[DFT-HSE06] hexagonal lanthanum oxide (P-3m1, no. 164), Fe_{La} center, charge +3, spin 2, about C1 symmetry, nucleus: La with 7 O at 2.32 to 2.79 Å, 3.44 Å from the atom with the most spin (remark: hardly checked against measurements for such a metal; this charge is never the stable one; a lower, rearranged state exists; the isotropic part lacks core polarization): ¹³⁹La Fermi contact hyperfine coupling = 10.9 MHz, axial component T of the ¹³⁹La A-tensor (A∥ = a_iso + 2T) = 1.78 MHz